DFT results

| compound | system | theory | remark | result |
|---|---|---|---|---|
| Si-Si bond cleavage in SiH₂(SiH₃)-SiH₃ (a cluster model of silicon) by NH₂O⁻ in aqueous solution | with 3 extra explicit water molecules and 1 M etchant, via an associative route | DLPNO-CCSD(T)/CBS//B3LYP-D4 plus ωB97M-V/SMD solvation | this method missed its lab check; the change with temperature is unreliable | log10(k_Eyring/s⁻¹) per bond at 80 °C with 1 mol/L etchant 0.7 |
| Cl atom loss from gaseous MoClBr₂ to form MoBr₂ | - | r²SCAN-D4//ωB97X-D3(BJ) | not checked against measurements | BDE(0 K) 4.02 eV |